When Mg12Zn2AlMoTe16 (I-42m, tetragonal) is calculated with r2SCAN+rVV10 (remark: the magnetic order is undecided), the magnetic moment is 0.16 μB/atom.
We ran r2SCAN meta-GGA on CoNi7Si8 (P-1) and found that its formation energy is -0.47 eV/atom.